Simulation summary

compound & symmetry & case & theory & remark & result \\
\hline
a free-standing (001) film of 2 cation layers cut from polar orthorhombic (Pca21) HfO2 & - & polar axis c, with 2 H2O taken up on each face per 26 Å² cell & r²SCAN on r²SCAN+rVV10 geometries & not checked against measurements; it may have no barrier to the lower form; sensitive to the arrangement of H; only metastable & vacuum-level shift on going from the negatively to the positively polarised face -0.39 eV \\
amorphous mixed oxide of indium, gallium and zinc in the atomic proportions 1:1:2 & - & O atom (bonded to 1 In, 1 Ga and 2 Zn; 3.07 Å from the defect) at an O vacancy holding two H (charge +2; as one H on metal and a hydroxyl; the missing O was bonded to 2 In and 2 Zn; nearest metals Zn at 1.9 Å, In at 2.2 Å, In at 2.5 Å, Zn at 2.6 Å and Ga at 3.3 Å) & HSE06 on r²SCAN geometries & such values missed their lab check; a learned potential made the glass & electric quadrupole coupling constant C_Q of the O-17 nucleus -2.13 MHz \\
a single Y adatom on bare tetragonal W2N(001), of the β-Mo2N type & - & - & r²SCAN+rVV10 & this method missed its lab check on metal adatoms; the slab's magnetism may be an artefact; the surface is metastable, as it has a lower form & E$_{ads}$ (vs. isolated atom, negative = bound) -5.252 eV \\
alpha-Al2O3 & R-3c & Ni on Al's site, charge -2, spin 1/2, about C1 symmetry, nucleus: O with 3 Al at 1.78 to 1.87 Å, 2.37 Å from the atom with the most spin & r²SCAN on HSE06 geometries & in a test radical the isotropic part was over 25% off the all-electron value & ¹⁷O Fermi contact term -3.07 MHz; ¹⁷O dipolar hyperfine coupling T (A∥ = a$_{iso}$ + 2T) -1.84 MHz \\
the gas-phase protolysis Hf(CH3O)4 + N2H4 → Hf(NH2NH)(CH3O)3 + CH3OH & - & - & ωB97X-D3(BJ) & - & entropy of activation at 298 K with respect to the free reactants (singlet channel, 1 bar standard state) -171.8 J/(mol K); ΔZPVE from the separated reactants to the singlet TS -4.0 kJ mol⁻¹ \\
C$_2$H$_4$ adsorption on Si(100)-2×1 with a single F on each atom of every dimer & - & coverage 0.85 per nm², reacted: 2 of its C on 1 Si, inserted into a surface bond, and in the surface 1 Si-Si bond opened & ωB97M-V//r²SCAN+rVV10 & not checked against measurements; other products may be lower & reactive adsorption energy from the gas (negative if exothermic) -1.90 eV \\
Si–Ge bond cleavage in Si(GeH$_3$)(OH)$_2$-GeH$_3$ (a cluster model of SiGe) by OH⁻ in aqueous solution & - & 2 extra explicit H2O, [etchant] = 1 M, associative pathway & r²SCAN-D4/SMD//B3LYP-D4 & this method missed its lab check; the change with temperature is unreliable; ωB97M-V's barriers for Ge and SiGe are far above those from measured etch rates & log10(k$_{Eyring}$/s⁻¹) per bond at 80 °C with 1 mol/L etchant 4.5 \\
amorphous mixed oxide of indium, gallium and zinc in the atomic proportions 1:4:1 & - & Ga atom (bonded to 5 O; 3.82 Å from the defect) at an O vacancy holding one H (charge +1; as H on metal; the missing O was bonded to 1 In and 3 Ga; nearest metals Ga at 1.9 Å, Ga at 2.1 Å, Ga at 2.5 Å, In at 2.5 Å and Ga at 3.2 Å) & HSE06 on r²SCAN geometries & such values missed their lab check; a learned potential made the glass & ⁷¹Ga quadrupolar coupling constant C_Q 28.9 MHz \\
encounter complex of the gas-phase oxidative addition Ir(Me-amd)(CO) + H$_2$O -> IrH(Me-amd)(OH)(CO) & - & singlet; Me-amd: N,N'-dimethylacetamidinate & ωB97M-V//ωB97X-D3(BJ) & not checked against measurements & H$_{rel}$ (298 K, separated reactants as zero) -101.1 kJ mol⁻¹ \\
reaction NiCp(NO)* → Ni(NO)* + (Cp)* on Al/Ni-terminated NiAl(110) precovered with 10.7 H per nm² & - & slab cell with a surface area of 0.94 nm² & RPBE//rev-vdW-DF2 & the layer rearranges into a higher form than its reference, and a lower one may exist; the barrier may be too high, as the path starts above the reactants' lowest state; the saddle has no imaginary mode on a rigid slab & activation energy (E$_a$) relative to the adsorbed reactant state 3.47 eV \\
regular Si-Si bond with added H and F near the interface of SiO2 on Si(001) (model 2) & - & located in Si, interface 1 at a distance of 1.9 Å & HISS & one site in one model; not checked against measurements & ΔE$_b$ (positive if bound) vs. free H and F atoms, charge 0 in both initial and final states 7.28 eV; binding energy (positive if bound) relative to a free H atom and a free F atom (Fermi level at the VBM of Si) 7.28 eV; binding energy (positive if bound) relative to a free H atom and a free F atom (Fermi level at mid-gap of Si) 7.28 eV; binding energy (positive if bound) relative to a free H atom and a free F atom (Fermi level at the CBM of Si) 7.28 eV \\
monoclinic gallia & - & pair made of magnesium at the gallium position and a vacancy on the gallium sublattice, on a 4-coordinated Ga (⟨Ga–O⟩ = 1.84 Å) and a 6-coordinated Ga (⟨Ga–O⟩ = 2.00 Å), M = 1 μB (q = +1) and 2 μB (q = 0), metastable structure at q = +1, 0 & HSE06 hybrid DFT & the same atoms are lower as another defect; may be a broken-symmetry spin state; one charge is never the lowest (negative U); the pair isn't bound at some charges; the host also self-traps holes; such energies were too low in their lab check & optical ionization energy (vertical) for hole detrapping from charge +1 2.24 eV \\